Computed values

| formula | symmetry | system | method | remark | result |
|---|---|---|---|---|---|
| Ga$_{2}$NiFe$_{5}$ | I4/mmm | - | HSEsol | doubtful: the cell isn't fully relaxed | net moment 1.8 μB per atom |
| LuH$_{2}$S$_{2}$Cl | P2$_{1}$/m | - | MACE-MPA-0 (machine-learned potential) | doubtful: it relaxed to a cell whose proportions differ from the given one's by over 8% | energy of formation -1.2 eV per atom |
| RhIr$_{6}$Ti | Fm$\bar{3}$m | - | r2SCAN | - | lattice constant a 7.683 Å; density 19.10 g/cm³; mean distance to the nearest neighbour 2.716 Å |
| C$_{4}$O$_{6}$ | P2$_{1}$/c | - | HISS | - | computed smallest direct gap 5.893 eV |
| AgCu$_{3}$Ba$_{2}$O$_{4}$ | C2/m | +2% [010] uniaxial strain | r2SCAN | - | lattice constant a 11.50 Å; lattice constant b 5.788 Å; lattice constant c 5.853 Å; density 6.157 g/cm³; mean distance to the nearest neighbour 1.992 Å; shortest distance from Ag to its first shell of neighbours 2.087 Å |
| CuPtZr$_{4}$ | Cmmm | - | HSE06 | - | density of states within about 0.2 eV of the Fermi level 0.589 states/eV per atom |
| Ag$_{2}$BeI$_{4}$ | I$\bar{4}$2m | - | GFN1-xTB (tight binding) | - | volume 35 Å³ per atom |
| NiCu$_{2}$ | Cmcm | - | r2SCAN | - | density 9.301 g/cm³; mean distance to the nearest neighbour 2.468 Å; lattice constant a 7.485 Å; lattice constant b 4.322 Å; lattice constant c 4.101 Å; mean distance from the Ni site to its 12 nearest neighbours 2.496 Å |